Relaxed structures from a DFT study of an O vacancy near the interface of HfO2/SiO2 on Si(001) (model 2)

They can include metastable forms and reference structures, such as a clean host or a free molecule. Learned potentials proposed many of the starting structures, and made any amorphous part.

A periodic cell (H8Hf66O259Si244, charge +1, net moment 1 μB), relaxed in HSE06:
577
Lattice="10.8885 10.8885 0 -10.8885 10.8885 0 -0.2638 -0.329 39.0348" pbc="T T T"
O -2.923 7.977 0.206
O 7.965 7.981 0.211
O 2.734 8.037 0.284
O 2.741 18.955 0.278
O -8.209 13.462 0.374
O 2.685 13.461 0.37
Si -1.852 9.161 0.576
Si 9.028 9.175 0.574
Si 1.652 17.784 0.621
Si -4.043 6.88 0.686
Si 1.654 6.865 0.656
Si 6.857 6.875 0.691
Si 1.596 12.308 0.741
Si -3.518 12.497 0.652
Si 7.365 12.516 0.667
Si -1.908 14.315 0.743
Si -1.907 3.436 0.755
Si -7.041 9.184 0.754
Si 3.839 9.163 0.75
Si -9.3 12.312 0.75
Si -7.125 14.586 0.836
Si 3.761 14.6 0.813
Si -0.11 8.008 1.768
Si -0.11 18.91 1.757
Si -2.86 5.237 1.926
Si -5.407 13.387 1.875
Si 5.473 13.404 1.874
Si -2.851 16.117 1.924
Si -0.107 2.523 1.978
Si 2.678 10.712 2.045
Si -0.104 13.408 1.967
Si 2.635 5.291 2.111
Si -5.517 8.026 2.091
Si 5.372 8.018 2.089
Si -8.213 10.719 2.052
Si -2.785 10.744 2.054
Si 8.095 10.752 2.058
Si 2.625 16.196 2.078
Si -1.424 6.624 3.218
Si -1.418 17.515 3.209
Si 1.224 9.333 3.273
Si -6.787 12.075 3.322
Si 4.1 12.076 3.314
Si -4.185 14.796 3.331
Si 1.215 14.822 3.347
Si 6.698 14.801 3.333
Si 1.22 20.224 3.273
Si 1.212 3.925 3.366
Si 4.036 6.62 3.425
Si -4.184 9.423 3.406
Si 6.701 9.421 3.404
Si -1.358 12.025 3.394
Si 9.525 12.026 3.4
Si 4.028 17.51 3.412
Si -2.772 7.99 4.639
Si -8.215 13.445 4.646
Si 2.671 13.449 4.634
Si -2.77 18.877 4.633
Si -0.124 5.3 4.692
Si 2.608 8.002 4.67
Si -0.042 10.666 4.736
Si -2.783 13.431 4.664
Si 8.101 13.434 4.666
Si -5.513 16.125 4.741
Si 5.367 16.132 4.737
Si -0.12 16.189 4.684
Si 2.606 18.891 4.667
Si -0.043 21.555 4.739
Si -5.534 10.74 4.771
Si 5.352 10.742 4.768
Si -1.459 3.915 6.044
Si -4.138 6.633 6.023
Si 1.268 6.638 6.037
Si -9.556 12.066 6.025
Si 1.333 12.07 6.019
Si -1.455 14.805 6.039
Si -4.133 17.52 6.023
Si 1.269 17.526 6.034
Si -1.436 9.326 6.06
Si -6.924 9.351 6.054
Si 3.965 9.353 6.055
Si -4.14 12.101 6.064
Si 6.745 12.101 6.063
Si -6.895 14.787 6.073
Si 3.991 14.788 6.068
Si -1.438 20.213 6.059
Si -0.056 2.542 7.363
Si -2.808 5.276 7.406
Si 2.628 5.282 7.402
Si -5.532 7.978 7.377
Si -0.075 7.977 7.419
Si 5.358 7.978 7.374
Si -8.249 10.715 7.427
Si -2.801 10.711 7.402
Si 2.639 10.718 7.425
Si 8.086 10.711 7.4
Si -5.503 13.447 7.424
Si -0.055 13.432 7.36
Si 5.383 13.449 7.421
Si -2.803 16.164 7.405
Si 2.628 16.17 7.4
Si -0.075 18.864 7.418
Si 1.277 3.909 8.745
Si -4.17 9.332 8.738
Si 6.718 9.332 8.737
Si -1.425 12.084 8.733
Si 9.462 12.083 8.733
Si 1.277 14.797 8.744
Si -1.444 6.621 8.763
Si 3.997 6.636 8.765
Si 1.273 9.349 8.774
Si -6.864 12.07 8.751
Si 4.023 12.071 8.75
Si -4.151 14.821 8.786
Si 6.734 14.821 8.786
Si -1.442 17.508 8.763
Si 3.996 17.524 8.765
Si 1.273 20.235 8.775
Si -0.1 5.25 10.109
Si -2.81 7.979 10.112
Si 2.643 8.003 10.145
Si -5.52 10.693 10.091
Si -0.127 10.687 10.104
Si 5.368 10.693 10.09
Si -8.222 13.446 10.079
Si 2.666 13.447 10.08
Si -2.743 13.469 10.119
Si 8.144 13.469 10.118
Si -0.099 16.138 10.11
Si -5.532 16.172 10.134
Si 5.355 16.171 10.135
Si -2.81 18.867 10.111
Si 2.643 18.89 10.146
Si -0.127 21.574 10.104
Si -9.62 12.072 11.358
Si -4.12 12.057 11.379
Si 1.268 12.072 11.359
Si 6.768 12.057 11.378
Si -4.158 6.635 11.491
Si 1.234 6.62 11.451
Si -1.488 9.336 11.503
Si -6.864 9.37 11.502
Si 4.024 9.371 11.501
Si -6.871 14.783 11.479
Si 4.017 14.783 11.48
Si -4.157 17.523 11.491
Si 1.234 17.507 11.452
Si -1.488 20.223 11.502
Si -1.411 3.936 11.556
Si -1.41 14.825 11.557
Si 0.026 2.511 12.806
Si 2.605 5.269 12.782
Si -2.853 10.74 12.834
Si 8.035 10.739 12.833
Si -8.302 10.769 12.752
Si 2.587 10.769 12.752
Si -5.438 13.379 12.752
Si 0.026 13.399 12.808
Si 5.45 13.379 12.752
Si 2.605 16.157 12.784
Si -0.145 18.828 12.85
Si -2.839 5.292 12.915
Si -0.145 7.94 12.85
Si -5.465 8.029 12.865
Si 5.424 8.029 12.864
Si -2.839 16.18 12.916
Si 4.006 6.621 14.084
Si 1.261 9.357 14.081
Si -6.916 12.134 14.073
Si -1.395 12.064 14.108
Si 3.972 12.134 14.073
Si 9.494 12.064 14.106
Si 4.006 17.509 14.086
Si 1.261 20.245 14.08
Si 1.379 3.843 14.222
Si -4.155 14.696 14.226
Si 1.38 14.731 14.223
Si 6.734 14.696 14.225
Si -1.544 6.687 14.343
Si -4.223 9.476 14.309
Si 6.666 9.476 14.309
Si -1.543 17.575 14.343
Si -5.925 15.779 15.299
Si 4.964 15.778 15.3
Si -0.352 4.925 15.363
Si -8.08 8.168 15.355
Si 2.809 8.168 15.354
Si -0.236 10.532 15.428
Si -7.493 13.998 15.405
Si 3.396 13.998 15.405
Si -0.351 15.814 15.364
Si -0.236 21.42 15.427
Si -2.507 2.655 15.53
Si -6.012 10.536 15.524
Si 4.877 10.535 15.524
Si -2.507 13.544 15.533
Si -2.603 8.459 15.684
Si 8.285 8.458 15.683
O -1.462 3.853 15.892
O -7.016 9.293 15.889
O 3.873 9.293 15.889
O -1.462 14.742 15.894
O -1.354 9.463 16.003
O -1.355 20.352 16.002
O 2.086 7.468 16.634
H -10.474 11.166 16.607
H 0.414 11.166 16.609
O 2.085 18.359 16.635
H 5.267 5.239 16.717
O 0.419 5.355 16.71
H 5.269 16.126 16.717
O 0.422 16.243 16.71
O -2.835 12.781 16.939
O 8.053 12.778 16.934
O -5.828 11.281 16.974
O 5.06 11.281 16.973
O -7.091 13.593 16.975
O 3.799 13.593 16.975
O -3.314 8.319 17.178
O 7.574 8.317 17.177
Si 1.177 6.485 17.509
Si 1.178 17.374 17.509
Si -6.24 12.565 17.885
Si 4.65 12.565 17.885
O 0.019 7.377 18.198
O 0.018 18.262 18.199
Si -3.283 12.342 18.431
Si 7.607 12.34 18.427
O 2.11 5.632 18.531
O -3.304 10.704 18.509
O 7.584 10.702 18.507
O 2.112 16.521 18.529
Si -3.318 9.094 18.604
Si 7.571 9.093 18.603
O -4.808 12.94 18.589
O 6.083 12.94 18.587
O -6.986 7.404 19.063
O 3.902 7.401 19.063
O -7.303 12.368 19.125
O 3.587 12.368 19.124
O -6.773 9.94 19.385
O 4.111 9.938 19.381
O -2.247 2.021 19.543
O -4.582 8.55 19.496
O 6.305 8.549 19.494
O -2.03 8.567 19.457
O -2.03 19.455 19.456
Si -0.55 7.902 19.594
O -2.251 12.912 19.55
Si -0.551 18.789 19.595
Si 3.061 6.171 19.699
Si 3.062 17.06 19.698
Si -6.156 8.535 19.855
Si 4.732 8.535 19.854
Si -7.265 11.213 20.218
Si 3.622 11.211 20.215
O 4.152 5.141 20.255
O 0.551 8.788 20.305
O 4.156 16.031 20.253
O 0.55 19.675 20.306
O -0.424 3.781 20.579
O -0.918 6.597 20.551
O -0.425 14.672 20.583
O -0.919 17.484 20.552
Si -1.248 2.378 20.799
O -4.127 5.798 20.753
Si -1.251 13.27 20.805
O -4.131 16.686 20.755
O 2.014 6.57 20.902
O 2.015 17.457 20.902
O -0.164 1.135 20.993
O -8.667 10.774 20.954
O 2.218 10.776 20.95
O -0.168 12.026 20.998
Si -5.486 15.989 21.275
Si 5.406 15.989 21.273
O -6.668 8.359 21.405
O 4.221 8.362 21.404
O -6.3 11.566 21.448
O 4.588 11.56 21.447
Hf -2.645 6.729 21.646
Hf -2.646 17.615 21.647
Hf 1.959 8.508 21.701
O -5.311 14.445 21.676
O 5.58 14.444 21.671
Hf 1.958 19.395 21.702
Hf 0.225 5.238 21.809
O -3.903 10.494 21.812
O 6.986 10.489 21.808
Hf 0.227 16.13 21.812
Si -9.88 11.43 21.92
Si 1.008 11.432 21.919
O -2.112 2.421 22.182
O -2.113 13.317 22.19
O -1.817 8.685 22.311
O -1.817 19.567 22.309
Si -5.251 11.097 22.541
Si 5.64 11.096 22.538
O -4.102 7.935 22.61
O 6.785 7.934 22.611
Si -3.251 9.335 22.741
Si 7.64 9.332 22.739
O -10.206 10.016 22.701
O 0.684 10.017 22.701
O -1.727 5.455 22.756
O -5.827 5.733 22.791
O 5.057 5.735 22.793
O -1.731 16.341 22.758
O -9.251 12.479 22.93
O 1.639 12.48 22.928
O 0.563 7.349 22.971
O 0.564 18.234 22.971
O -0.031 3.747 23.093
O 2.021 5.014 23.128
O -0.03 14.64 23.096
O 2.024 15.906 23.131
O -7.997 8.175 23.512
O 2.894 8.174 23.511
O -4.898 12.365 23.507
O 5.994 12.364 23.501
Hf -5.994 7.738 23.611
Hf 4.896 7.735 23.613
O -5.614 9.94 23.639
O 5.28 9.942 23.643
Hf -5.508 14.462 23.607
Hf 5.384 14.462 23.603
Hf -1.799 3.321 23.911
Hf -1.798 14.222 23.917
Hf -0.481 8.837 24.019
Hf -0.48 19.723 24.02
Hf 1.592 3.192 24.128
Hf 1.595 14.082 24.126
O -2.961 9.938 24.216
O 7.933 9.935 24.213
O -3.708 3.981 24.274
O -7.222 13.735 24.331
O 3.67 13.736 24.326
O -3.714 14.873 24.281
Hf 1.955 6.552 24.459
Hf 1.959 17.441 24.465
O -1.918 7.706 24.958
O -1.918 18.593 24.96
O -0.152 2.415 25.213
O 3.8 6.569 25.193
O -0.151 13.31 25.212
O 3.81 17.457 25.185
O -4.757 7.538 25.262
O 6.127 7.523 25.264
Hf -4.242 11.328 25.271
Hf 6.64 11.317 25.267
O 8.248 12.75 25.267
O -2.639 12.759 25.272
O 0.646 5.23 25.37
O 0.02 10.24 25.431
O 0.646 16.123 25.377
O 0.02 21.13 25.43
O 0.665 7.827 25.611
O 0.666 18.719 25.612
O -1.803 4.487 25.907
O -5.679 15.302 25.864
O 5.22 15.299 25.862
O -1.809 15.39 25.915
Hf -0.919 6.337 26.112
O 2.024 14.223 26.147
Hf -0.915 17.237 26.132
O 2.018 3.332 26.154
O -5.072 12.891 26.205
O 5.817 12.885 26.196
Hf -1.102 0.839 26.301
Hf -1.095 11.736 26.302
Hf -3.725 3.626 26.399
Hf -3.36 8.6 26.357
Hf 7.537 8.587 26.356
O -5.216 10.075 26.449
O 5.664 10.072 26.449
Hf -6.976 13.683 26.42
Hf 3.918 13.687 26.418
Hf -3.73 14.527 26.406
O -2.698 10.533 26.595
O 8.184 10.524 26.594
Hf -5.71 6.338 26.757
Hf 5.16 6.338 26.761
Hf 0.201 3.709 27.025
Hf 0.209 14.609 27.025
Hf -9.712 9.428 27.148
Hf 1.171 9.423 27.147
O 3.077 8.832 27.242
O -7.81 8.852 27.226
O -7.557 11.917 27.285
O 3.345 11.92 27.288
O -4.041 5.261 27.534
O -1.898 7.6 27.452
O -4.071 16.15 27.547
O -1.908 18.487 27.462
O -1.16 2.323 27.694
O -1.157 13.223 27.692
O -4.562 7.812 27.799
O 6.306 7.808 27.79
O 0.066 0.069 27.892
O -0.218 5.551 27.87
O 0.08 10.964 27.886
O -0.21 16.441 27.88
Hf -6.422 10.186 28.138
Hf 4.471 10.191 28.137
O 3.815 6.251 28.288
O -3.648 13.733 28.327
O 7.252 13.726 28.317
O -7.03 14.45 28.326
O 3.867 14.462 28.32
O 3.842 17.156 28.259
O 0.744 8.011 28.479
O 1.105 13.645 28.544
O 0.75 18.903 28.473
O 1.09 2.756 28.558
O -4.433 10.18 29.072
O 6.461 10.175 29.077
Hf -0.988 7.148 29.248
O 2.336 10.042 29.232
O -8.565 10.055 29.234
Hf -7.996 12.84 29.18
Hf 2.909 12.861 29.183
Hf -8.17 7.776 29.286
Hf 2.735 7.804 29.285
Hf -0.959 18.026 29.293
O -6.284 11.789 29.446
Hf -0.372 1.382 29.461
Hf -3.725 4.531 29.516
O 4.603 11.778 29.454
Hf -0.363 12.296 29.455
Hf -3.722 15.424 29.536
O -6.413 8.656 29.619
O 4.486 8.659 29.63
Hf -4.28 12.196 29.57
Hf 6.605 12.202 29.585
O -2.27 11.696 29.667
O 8.613 11.693 29.695
O -2.007 5.466 29.783
Hf -4.468 8.186 29.825
Hf 6.445 8.188 29.8
O -2.026 16.371 29.776
Hf 4.142 4.839 30.007
O -4.941 6.087 29.981
O 5.938 6.087 30.014
O -2.323 8.468 30.044
Hf 4.137 15.743 30.011
O -2.325 19.363 30.063
O 5.649 14.141 30.256
O -5.256 14.161 30.287
O -9.367 12.17 30.508
O 1.531 12.18 30.497
O 2.723 16.99 30.535
O 2.82 6.161 30.653
O 2.883 3.348 30.805
O -0.377 10.53 30.809
O 10.499 10.516 30.833
O 2.894 14.236 30.809
O -0.204 6.477 31.043
O -0.163 17.344 31.006
O -0.388 2.853 31.078
O 1.719 8.275 31.076
O -0.383 13.76 31.05
O 1.796 19.148 31.109
Hf -9.248 10.223 31.214
Hf -2.355 10.345 31.246
Hf 1.641 10.253 31.205
Hf 8.516 10.322 31.267
O -3.048 3.811 31.368
O -3.046 14.712 31.373
O -3.896 12.028 31.516
O 6.961 12.015 31.528
Hf -1.223 4.69 31.579
Hf -1.188 15.626 31.587
O 6.766 9.118 31.685
O -4.085 9.192 31.659
Hf 1.4 2.738 32.035
Hf 1.396 13.658 32.035
Hf 1.436 6.557 32.142
O -7.503 10.387 32.096
O 3.379 10.366 32.113
O 4.962 15.697 32.133
O -5.992 15.708 32.177
Hf -4.744 13.771 32.316
Hf 6.102 13.798 32.317
Hf 1.547 17.449 32.274
O 0.843 4.619 32.477
O 0.795 15.503 32.496
O -5.539 7.488 32.654
O 5.151 7.565 32.794
O 4.585 12.594 32.829
O -9.723 11.667 32.934
O 1.158 11.678 32.92
O -6.238 12.554 32.851
Si -4.684 8.781 33.125
Si -6.144 6.056 33.181
Si 4.747 6.05 33.225
Si 6.146 8.814 33.164
O 8.825 10.338 33.236
O -2.013 10.371 33.213
O -1.849 5.384 33.291
Si -6.68 11.07 33.288
Si 4.182 11.107 33.286
O -1.885 16.265 33.302
O 3.175 17.144 33.378
O 0.57 18.498 33.623
O 0.841 7.518 33.724
O -5.517 10.026 33.735
O 5.38 10.109 33.742
O -3.456 8.456 34.141
O 7.353 8.457 34.19
O -4.346 14.231 34.181
O 6.544 14.235 34.175
O 1.618 2.656 34.403
Si 1.683 11.86 34.445
O 1.596 13.549 34.398
O -5.261 5.792 34.495
O 5.632 5.791 34.53
Si -9.183 11.848 34.453
Si -2.294 9.54 34.576
Si 8.524 9.542 34.618
O -7.694 11.279 34.578
O 3.173 11.294 34.58
Si -1.628 5.155 34.863
Si -1.643 16.039 34.871
O -0.669 3.835 35.011
O -0.691 14.717 35.024
O -0.898 8.895 35.119
Si 0.025 18.543 35.124
Si -4.49 4.563 35.207
Si 0.108 7.63 35.153
Si -4.486 15.425 35.232
O -0.997 19.799 35.229
O -0.836 6.378 35.526
O -0.87 17.266 35.544
Si 0.822 3.588 35.556
O 0.765 11.318 35.64
Si 0.807 14.482 35.555
O -3 4.981 35.678
O -10.1 11.315 35.651
O -3.008 15.853 35.704
O 1.648 4.934 35.786
O -2.91 10.369 35.835
O 7.897 10.407 35.848
O 1.626 15.821 35.784
O 1.317 18.448 36.135
O 1.329 7.547 36.242
O -5.412 15.139 36.514
O 5.491 15.169 36.505
Si 1.94 6.156 36.838
Si 1.929 17.079 36.779
O 0.744 2.68 36.882
O 0.745 13.569 36.882
Si 0.249 1.137 37.019
O 3.559 6.168 36.978
Si 0.254 12.028 37.019
O 3.546 17.077 36.959
O -1.347 1.075 37.101
O -1.342 11.964 37.126
Si -2.503 10.848 37.322
Si 8.359 10.871 37.323
Si 4.704 5.175 37.589
Si 4.69 16.083 37.566
O -3.741 11.54 38.13
O 7.139 11.577 38.143
O 1.16 5.824 38.224
O -1.865 9.625 38.194
O 8.994 9.646 38.194
O 1.145 16.785 38.178
O 0.893 11.348 38.324
O -10.014 11.354 38.335
H -1.797 3.488 38.403
O 5.794 6.047 38.393
O -5.12 6.064 38.395
H -1.8 14.378 38.393
O 3.968 4.107 38.516
O 3.959 15 38.487
H -6.68 9.448 38.578
H 4.194 9.417 38.566
